{"compound": "chalcopyrite MgSnAs2", "space_group": "I-42d", "method": "r2SCAN meta-GGA", "reaction energy for release of solid As [eV per As atom]": 0.25, "relative mass loss Δm/m0 for the first As removal step [%]": 34.1}
{"compound": "LaAsTe", "space_group": "Pnma", "method": "r2SCAN meta-GGA", "reaction energy for release of solid As [eV per As atom]": 0.22, "relative mass loss Δm/m0 for the first As removal step [%]": 14.6}